Relaxed structures from a DFT study of Be on In's site in InAl3As4 (P-43m)

They can include metastable forms and reference structures, such as a clean host or a free molecule. Learned potentials proposed many of the starting structures, and made any amorphous part.

A periodic cell (Al18As24BeIn5, charge -1), relaxed in r2SCAN with forces of up to 0.11 eV/Å left:
48
Lattice="-5.7807 -5.7807 5.7807 -5.7807 5.7807 5.7807 -5.7807 0 -11.5614" pbc="T T T"
Al -8.608 -0.013 -8.726
As -7.309 1.533 -7.28
Al -8.738 -2.952 -5.776
In -5.801 0.004 -5.776
Al -8.734 2.954 -5.809
As -10.229 -4.44 -4.452
As -7.317 -1.532 -4.287
As -10.06 1.513 -4.281
Al -11.555 -2.956 -2.961
Al -11.586 2.956 -2.956
Al -5.785 -2.887 -2.892
Al -8.677 -0.002 -2.896
Al -2.823 0.024 -2.823
As -7.301 -4.291 -1.53
As -10.062 -1.541 -1.54
As -4.271 -1.499 -1.5
As -13.072 1.537 -1.546
As -7.281 1.496 -1.494
As -10.062 4.291 -1.515
Al -8.67 -2.899 -0.002
In -11.572 0.001 -0.05
In -5.766 -0.001 0.041
Al -8.671 2.906 -0.003
As -1.334 -1.328 1.335
As -10.036 -4.29 1.528
As -13.069 -1.495 1.492
As -7.277 -1.54 1.534
As -10.06 1.496 1.49
As -4.271 1.537 1.543
As -7.276 4.292 1.505
Al -14.516 0.028 2.818
Al -11.559 -2.887 2.885
Al -8.663 -0.002 2.89
Al -5.783 -2.956 2.953
Al -5.756 2.959 2.952
As -4.25 -1.501 4.248
As -10.019 -1.538 4.277
As -7.28 1.512 4.276
As -7.115 -4.434 4.445
Be -5.783 -5.775 5.776
Al -8.604 -2.952 5.775
In -11.533 0.002 5.767
In -5.777 -0.012 5.776
Al -8.602 2.957 5.802
As -7.306 -1.498 7.306
As -10.027 1.534 7.27
Al -8.732 -0.013 8.718
As -10.222 -1.33 10.222

A periodic cell (Al18As24BeIn5, charge +1), relaxed in r2SCAN with forces of up to 0.12 eV/Å left:
48
Lattice="-5.7807 -5.7807 5.7807 -5.7807 5.7807 5.7807 -5.7807 0 -11.5614" pbc="T T T"
As -6.709 -0.919 -10.004
Al -8.574 0.127 -8.663
As -7.369 1.579 -7.129
Al -8.597 -2.815 -5.996
In -11.537 -0.008 -5.742
In -5.815 -0.001 -5.739
Al -8.763 3.013 -5.727
As -7.382 -1.569 -4.279
As -10.062 1.531 -4.252
As -10.563 -4.766 -4.214
Al -11.683 -2.975 -2.864
Al -8.713 -0.008 -2.874
Al -2.821 0.034 -2.89
Al -5.794 2.89 -2.88
Al -11.447 3.008 -2.871
As -10.097 -1.569 -1.555
As -4.315 -1.459 -1.576
As -13.028 1.519 -1.604
As -7.336 -4.293 -1.529
As -7.285 1.473 -1.493
As -10.013 4.244 -1.346
Al -8.708 -2.91 -0.014
In -11.565 -0.019 -0.027
In -5.776 -0.003 0.043
Al -8.617 2.843 0.073
As -10.065 -4.282 1.531
As -13.078 -1.471 1.533
As -7.297 -1.544 1.488
As -10.059 1.465 1.514
As -4.25 1.534 1.504
As -7.245 4.286 1.519
Al -5.808 -2.924 2.883
Al -14.531 -0.074 2.937
Al -8.673 -0.045 2.878
Al -11.598 2.846 2.861
Al -5.704 2.971 2.91
As -4.277 -1.463 4.183
As -7.203 1.474 4.222
As -10.023 -1.547 4.277
As -7.133 -4.401 4.353
Al -8.846 2.704 5.482
Al -8.604 -2.954 5.738
In -11.555 -0.014 5.731
As -7.298 -1.529 7.272
As -10.023 1.538 7.259
Al -8.689 -0.024 8.652
As -10.164 -1.326 10.158
Be -11.551 0.03 11.251

A periodic cell (Al36As48BeIn11, charge -1), relaxed in r2SCAN:
96
Lattice="5.7807 11.5614 5.7807 5.7807 5.7807 -11.5614 -5.7807 11.5614 -5.7807" pbc="T T T"
Be 0 17.34 -17.339
As 1.502 15.837 -13.077
In -0.004 11.565 -11.562
Al 2.885 14.456 -11.567
In 0.002 17.353 -11.579
Al 2.892 20.232 -11.571
As 4.28 10.05 -10.058
As -1.498 15.842 -10.067
As 4.279 15.84 -10.058
As 1.512 18.851 -10.052
As 4.283 21.615 -10.062
As 1.508 13.072 -10.048
Al 5.804 8.604 -8.739
Al 2.894 11.548 -8.673
Al -0.008 14.452 -8.663
Al 5.794 14.461 -8.666
Al 2.891 17.338 -8.663
Al 0.005 20.235 -8.668
Al 5.795 20.236 -8.666
Al 2.898 23.121 -8.672
Al 5.759 26.072 -8.735
As 4.267 7.292 -7.306
As 7.278 10.025 -7.317
As 1.495 10.061 -7.279
As -1.526 13.073 -7.294
As 4.272 13.075 -7.295
As 1.494 15.847 -7.268
As 7.3 15.839 -7.28
As 4.27 18.858 -7.286
As 1.507 21.623 -7.277
As 7.31 21.595 -7.264
As 4.284 24.651 -7.315
In -0.002 5.784 -5.785
Al 2.898 8.671 -5.787
In -0.018 11.573 -5.779
In 5.811 11.572 -5.802
Al -2.959 14.384 -5.757
Al 2.893 14.454 -5.774
Al 8.742 14.516 -5.754
In -0.021 17.353 -5.751
In 5.797 17.352 -5.781
Al 2.886 20.231 -5.762
Al 8.738 20.166 -5.797
As -4.439 12.902 -4.439
As 10.225 16 -4.44
As 1.513 7.291 -4.272
As -1.516 10.057 -4.279
As 4.294 10.067 -4.287
As 1.509 13.07 -4.268
As 7.323 13.088 -4.286
As -1.536 15.807 -4.284
As 4.284 15.842 -4.275
As 7.298 18.852 -4.267
As 4.25 21.633 -4.252
As 1.494 18.869 -4.237
Al -2.954 11.579 -2.954
Al 8.736 17.313 -2.957
Al 2.888 5.767 -2.887
Al -0.007 8.675 -2.895
Al 2.898 11.557 -2.89
Al -0.01 14.452 -2.887
Al 5.798 14.451 -2.893
Al -2.883 17.33 -2.883
Al 2.89 17.34 -2.882
Al 5.776 20.229 -2.892
Al 0.025 20.297 -2.819
Al 2.823 23.094 -2.825
As 1.504 4.268 -1.501
As -1.513 7.288 -1.513
As 4.266 7.294 -1.508
As 1.504 10.058 -1.502
As -1.534 13.06 -1.533
As 4.275 13.077 -1.51
As 1.5 15.834 -1.498
As 7.309 15.852 -1.53
As -1.513 18.861 -1.513
As 4.246 18.871 -1.497
As 1.341 21.781 -1.336
In 0 5.779 0
Al 2.895 8.679 0.014
In 0.001 11.58 0.001
In 5.78 11.571 0.016
Al 8.669 14.448 -0.005
Al 2.895 14.455 0.015
In -0.002 17.364 -0.002
Al 2.826 20.291 -0.021
As 1.512 7.284 1.513
As 4.282 10.058 1.518
As 1.534 13.06 1.535
As 7.295 13.071 1.517
As 4.298 15.814 1.53
As 1.51 18.855 1.51
Al 2.886 17.329 2.886
Al 2.958 11.58 2.958
Al 5.764 14.385 2.958
As 4.44 12.906 4.44

A periodic cell (Al18As24BeIn5, charge -1), relaxed in HSE06:
48
Lattice="-5.7807 -5.7807 5.7807 -5.7807 5.7807 5.7807 -5.7807 0 -11.5614" pbc="T T T"
Al -8.608 -0.017 -8.726
As -7.312 1.533 -7.283
Be -11.559 -5.773 -5.78
Al -8.739 -2.953 -5.777
In -5.802 0.002 -5.782
Al -8.737 2.958 -5.814
As -10.227 -4.435 -4.449
As -7.314 -1.536 -4.289
As -10.057 1.517 -4.28
Al -11.554 -2.955 -2.959
Al -11.593 2.958 -2.964
Al -5.781 -2.885 -2.89
Al -8.675 -0.003 -2.899
Al -2.822 0.032 -2.826
As -7.302 -4.29 -1.535
As -10.06 -1.54 -1.537
As -4.261 -1.498 -1.502
As -13.071 1.537 -1.546
As -7.282 1.498 -1.495
As -10.065 4.283 -1.52
Al -8.669 -2.902 -0.002
In -11.575 -0.002 -0.047
In -5.762 0 0.037
Al -8.669 2.91 0
As -1.337 -1.324 1.33
As -10.042 -4.292 1.525
As -13.075 -1.499 1.495
As -7.276 -1.537 1.53
As -10.058 1.497 1.49
As -4.263 1.536 1.537
As -7.272 4.287 1.517
Al -14.519 0.028 2.818
Al -11.558 -2.886 2.885
Al -8.664 -0.003 2.892
Al -5.789 -2.957 2.954
Al -5.746 2.955 2.954
As -4.254 -1.501 4.25
As -10.025 -1.534 4.284
As -7.284 1.519 4.274
As -7.11 -4.441 4.446
Al -8.598 -2.953 5.768
In -11.539 0.004 5.771
In -5.779 -0.009 5.776
Al -8.606 2.954 5.81
As -7.305 -1.501 7.304
As -10.032 1.529 7.28
Al -8.73 -0.017 8.72
As -10.225 -1.325 10.222

A periodic cell (Al18As24BeIn5, net moment 1 μB), relaxed in HSE06 with forces of up to 0.10 eV/Å left:
48
Lattice="-5.7807 -5.7807 5.7807 -5.7807 5.7807 5.7807 -5.7807 0 -11.5614" pbc="T T T"
Al -8.6 -0.031 -8.737
As -7.311 1.543 -7.292
Al -8.737 -2.957 -5.785
In -5.801 -0.003 -5.787
Al -8.734 2.952 -5.817
As -10.232 -4.44 -4.469
As -7.31 -1.536 -4.298
As -10.05 1.515 -4.285
Al -11.551 -2.962 -2.974
Al -11.58 2.954 -2.972
Al -8.668 -0.019 -2.903
Al -2.816 0.018 -2.832
As -13.068 1.548 -1.558
As -7.297 -4.289 -1.541
As -10.06 -1.544 -1.548
As -4.261 -1.495 -1.506
As -7.278 1.5 -1.503
As -10.06 4.294 -1.524
In -11.567 -0.009 -0.061
Al -8.665 -2.906 -0.011
In -5.757 -0.011 0.037
Al -8.665 2.906 -0.009
As -1.321 -1.32 1.318
As -10.032 -4.288 1.52
As -13.065 -1.493 1.482
As -7.269 -1.542 1.526
As -10.051 1.501 1.486
As -4.259 1.548 1.537
As -7.266 4.295 1.502
Al -14.511 0.019 2.809
Al -11.552 -2.891 2.878
Al -8.659 -0.019 2.883
Al -11.559 2.89 2.883
Al -5.748 2.955 2.95
Al -5.78 -2.962 2.951
As -4.246 -1.497 4.242
As -10.016 -1.538 4.276
As -7.279 1.516 4.265
As -7.098 -4.44 4.448
Al -8.589 -2.957 5.764
In -11.525 -0.004 5.762
In -5.772 -0.016 5.768
Al -8.594 2.951 5.797
Be -5.773 5.768 5.772
As -7.3 -1.493 7.297
As -10.019 1.541 7.271
Al -8.729 -0.032 8.715
As -10.226 -1.321 10.223

A periodic cell (Al18As24BeIn5, charge +1), relaxed in HSE06:
48
Lattice="-5.7807 -5.7807 5.7807 -5.7807 5.7807 5.7807 -5.7807 0 -11.5614" pbc="T T T"
As -6.652 -0.861 -9.977
Al -8.552 0.146 -8.663
As -7.371 1.592 -7.112
Al -8.571 -2.783 -6.029
In -11.536 -0.009 -5.738
In -5.818 -0.003 -5.742
Al -8.766 3.024 -5.716
As -7.384 -1.565 -4.276
As -10.066 1.537 -4.251
As -10.581 -4.786 -4.186
Al -11.679 -2.981 -2.853
Al -8.718 -0.003 -2.872
Al -2.816 0.035 -2.891
Al -5.793 2.89 -2.882
Al -11.438 3.026 -2.87
As -10.098 -1.566 -1.551
As -4.327 -1.456 -1.586
As -13.024 1.522 -1.622
As -7.339 -4.293 -1.534
As -7.28 1.47 -1.496
As -10.004 4.236 -1.33
Al -8.71 -2.916 -0.015
In -11.572 -0.015 -0.029
In -5.775 -0.003 0.047
Al -8.612 2.83 0.081
As -10.068 -4.288 1.531
As -13.079 -1.465 1.541
As -7.297 -1.548 1.483
As -10.062 1.456 1.518
As -4.247 1.534 1.506
As -7.245 4.276 1.524
Al -5.811 -2.921 2.883
Al -14.539 -0.077 2.947
Al -8.673 -0.057 2.875
Al -11.606 2.842 2.854
Al -5.697 2.975 2.912
As -4.274 -1.445 4.168
As -7.2 1.461 4.206
As -10.028 -1.548 4.282
As -7.138 -4.393 4.351
Al -8.908 2.638 5.428
Al -8.604 -2.953 5.741
In -11.566 -0.019 5.734
As -7.289 -1.538 7.274
As -10.032 1.525 7.267
Al -8.687 -0.036 8.65
As -10.162 -1.325 10.161
Be -11.551 0.034 11.243

A periodic cell (Al18As24BeIn5, charge -1), relaxed in DD-RSH-CAM:
48
Lattice="-5.7807 -5.7807 5.7807 -5.7807 5.7807 5.7807 -5.7807 0 -11.5614" pbc="T T T"
Al -8.608 -0.013 -8.726
As -7.309 1.533 -7.28
Al -8.738 -2.952 -5.776
In -5.801 0.004 -5.776
Al -8.734 2.954 -5.809
As -10.229 -4.44 -4.452
As -7.317 -1.532 -4.287
As -10.06 1.513 -4.281
Al -11.555 -2.956 -2.961
Al -11.586 2.956 -2.956
Al -5.785 -2.887 -2.892
Al -8.677 -0.002 -2.896
Al -2.823 0.024 -2.823
As -7.301 -4.291 -1.53
As -10.062 -1.541 -1.54
As -4.271 -1.499 -1.5
As -13.072 1.537 -1.546
As -7.281 1.496 -1.494
As -10.062 4.291 -1.515
Al -8.67 -2.899 -0.002
In -11.572 0.001 -0.05
In -5.766 -0.001 0.041
Al -8.671 2.906 -0.003
As -1.334 -1.328 1.335
As -10.036 -4.29 1.528
As -13.069 -1.495 1.492
As -7.277 -1.54 1.534
As -10.06 1.496 1.49
As -4.271 1.537 1.543
As -7.276 4.292 1.505
Al -14.516 0.028 2.818
Al -11.559 -2.887 2.885
Al -8.663 -0.002 2.89
Al -5.783 -2.956 2.953
Al -5.756 2.959 2.952
As -4.25 -1.501 4.248
As -10.019 -1.538 4.277
As -7.28 1.512 4.276
As -7.115 -4.434 4.445
Be -5.783 -5.775 5.776
Al -8.604 -2.952 5.775
In -11.533 0.002 5.767
In -5.777 -0.012 5.776
Al -8.602 2.957 5.802
As -7.306 -1.498 7.306
As -10.027 1.534 7.27
Al -8.732 -0.013 8.718
As -10.222 -1.33 10.222

A periodic cell (Al18As24BeIn5, net moment 1 μB), relaxed in DD-RSH-CAM:
48
Lattice="-5.7807 -5.7807 5.7807 -5.7807 5.7807 5.7807 -5.7807 0 -11.5614" pbc="T T T"
Al -8.599 -0.033 -8.737
As -7.312 1.544 -7.293
Al -8.738 -2.957 -5.784
In -5.801 -0.003 -5.787
Al -8.734 2.952 -5.817
As -10.231 -4.44 -4.468
As -7.311 -1.537 -4.298
As -10.049 1.516 -4.284
Al -11.55 -2.961 -2.974
Al -11.581 2.954 -2.971
Al -8.668 -0.02 -2.903
Al -2.817 0.018 -2.832
As -13.07 1.549 -1.559
As -7.298 -4.289 -1.541
As -10.059 -1.546 -1.549
As -4.26 -1.496 -1.507
As -7.279 1.5 -1.504
As -10.06 4.293 -1.525
In -11.567 -0.009 -0.062
Al -8.665 -2.906 -0.011
In -5.756 -0.011 0.038
Al -8.665 2.907 -0.01
As -1.321 -1.32 1.318
As -10.031 -4.288 1.521
As -13.065 -1.493 1.483
As -7.27 -1.543 1.527
As -10.05 1.502 1.487
As -4.257 1.55 1.538
As -7.267 4.295 1.503
Al -14.511 0.019 2.81
Al -11.552 -2.89 2.878
Al -8.659 -0.02 2.883
Al -11.559 2.891 2.883
Al -5.749 2.955 2.949
Al -5.781 -2.961 2.951
As -4.245 -1.498 4.241
As -10.015 -1.54 4.276
As -7.28 1.518 4.264
As -7.099 -4.44 4.447
Al -8.589 -2.956 5.764
In -11.525 -0.004 5.761
In -5.772 -0.016 5.768
Al -8.595 2.952 5.797
Be -5.773 5.768 5.772
As -7.301 -1.494 7.298
As -10.017 1.543 7.273
Al -8.729 -0.033 8.715
As -10.225 -1.323 10.222

A periodic cell (Al18As24BeIn5, charge +1), relaxed in DD-RSH-CAM:
48
Lattice="-5.7807 -5.7807 5.7807 -5.7807 5.7807 5.7807 -5.7807 0 -11.5614" pbc="T T T"
As -6.648 -0.854 -9.982
Al -8.549 0.145 -8.665
As -7.374 1.594 -7.109
Al -8.588 -2.799 -6.02
In -11.533 -0.012 -5.74
In -5.822 -0.01 -5.743
Al -8.767 3.026 -5.713
As -7.395 -1.572 -4.275
As -10.583 -4.788 -4.191
As -10.067 1.539 -4.249
Al -11.678 -2.985 -2.855
Al -8.719 -0.002 -2.872
Al -2.815 0.039 -2.892
Al -5.793 2.891 -2.882
Al -11.443 3.029 -2.872
As -10.097 -1.57 -1.555
As -4.324 -1.456 -1.591
As -13.027 1.525 -1.624
As -7.341 -4.291 -1.534
As -7.279 1.47 -1.497
As -15.94 -1.322 -1.398
As -10 4.232 -1.331
Al -8.712 -2.916 -0.014
In -11.572 -0.016 -0.034
In -5.772 -0.006 0.047
Al -8.609 2.829 0.083
As -10.071 -4.289 1.531
As -13.08 -1.463 1.543
As -7.301 -1.549 1.484
As -10.061 1.457 1.518
As -4.245 1.534 1.508
As -7.244 4.277 1.527
Al -5.813 -2.92 2.882
Al -14.541 -0.073 2.946
Al -8.673 -0.055 2.878
Al -11.607 2.843 2.853
Al -5.693 2.976 2.914
As -4.272 -1.447 4.164
As -7.196 1.462 4.206
As -10.025 -1.55 4.284
As -7.137 -4.392 4.354
Al -8.899 2.647 5.434
Al -8.604 -2.953 5.742
In -11.563 -0.016 5.735
As -7.289 -1.539 7.275
As -10.027 1.531 7.27
Al -8.685 -0.035 8.649
Be -11.551 0.033 11.235
